* C12H14BrNO2 in P2_1: r2SCAN + spin-orbit coupling valence-band spin splitting Δv 2 meV, CB spin splitting 0.00 meV
* SrAg3Au in Cmcm: r²SCAN calculated band gap with SOC 0.00 eV
* InS in R-3m: r²SCAN in-plane electron effective mass m*ab 0.32 m_0, me* along c 0.13 m_0; vs measured: InS (orthorhombic, Pnnm): electron mass = 0.4 m_e
* YInTeS in R3m: r2SCAN+rVV10 in-plane electron effective mass m*ab 1.2 m_0, me* along c 0.98 m_0
* Fe2AlGe in P4/mmm: r²SCAN average atomic basin volume of iron from Bader analysis 14.1 Å³, average atomic basin volume of aluminum from Bader analysis 5.8 Å³, average atomic basin volume of germanium from Bader analysis 14.9 Å³
* AgRh4Te8 in F-43m: r2SCAN+rVV10 principal component of the electric field gradient at the silver site 0.00 ×10²¹ V/m², principal component of the electric field gradient at the rhodium site -2.01 ×10²¹ V/m², asymmetry parameter of the electric field gradient at Rh 0.00
* TaNb3Ga2B2 in P3m1: r²SCAN imaginary part of the interband dielectric function at 0.5 eV 32, imaginary part of the interband dielectric function at 0.75 eV 29, imaginary part of the interband dielectric function at 1 eV 28, imaginary part of the interband dielectric function at 1.25 eV 25, imaginary part of the interband dielectric function at 1.5 eV 21, imaginary part of the interband dielectric function at 2 eV 18
* Ti4CuSnC2 in P-6m2: r²SCAN μ_Cu 0.06 Bohr magnetons